Computed values

| crystal | space group | case | theory | remark | result |
|---|---|---|---|---|---|
| Sr₂SeIBr | #11 | - | DFT-PBE | - | net magnetic moment 0.00 μB/atom |
| Lu₂TaNbO₈ | #3 | - | DD-r²SCANH with spin-orbit coupling | - | excess of the least direct gap over the band gap by DD-r2SCANH 0.15 eV |
| Ca₃PBr₃ | #221 | - | r²SCAN+rVV10 | - | calculated band gap 1.95 eV |
| Sc₃V₂Si₃ | #193 | - | DFT-PBE | - | volume 16.4 Å³/atom |
| ordered KBr₀.₅Cl₀.₅ | #8 | - | HSEsol | - | calculated least direct gap 5.75 eV; density 2.44 g/cm³ |
| CdGaAlTe₄ | #82 | - | DFT-HSE06 | - | calculated band gap 2.32 eV |
| Tl2HfF6 | P-3m1 | - | DFT-HSE06 | - | calculated least direct gap 6.21 eV |
| K4OBr2 | I4/mmm | - | r²SCAN+rVV10 | - | net magnetic moment 0.00 μB/atom |
| TaRh₂B₂ | #144 | - | DFT-PBE | - | volume 12.3 Å³/atom |
| RbZn₂AlAs₂Se | #131 | - | r²SCAN+rVV10 | - | net magnetic moment 0.00 μB/atom |
| K₂LiVO₄ | #82 | - | DFT-r2SCAN | - | density 2.77 g/cm³; cohesive energy 4.84 eV/atom |
| KHgF₃ | #62 | - | DFT-r2SCAN | - | bulk modulus 53 GPa |
| Li₄Ni₃W₂O₁₁ | #1 | - | r²SCAN+U | the magnetic order is undecided | largest atomic moment 1.67 μB; magnetisation 0.12 T; lead of parallel spins over the best other order -13 meV per magnetic atom |
| neptunium hexaboride | #221 | - | DFT-PBE | - | largest atomic moment 3.69 μB; magnetisation 0.00 T; size of the spin polarisation at Fermi level 0.0 %; lead of parallel spins over the best other order -177 meV per magnetic atom |
| Li₃Cu₄ | #147 | spin-paired calculation | DFT-r2SCAN | - | formation energy 0.03 eV/atom |
| NaIn₂GaF₆ | #225 | - | DFT-r2SCAN | - | shear modulus 10.9 GPa; Young's modulus 31 GPa |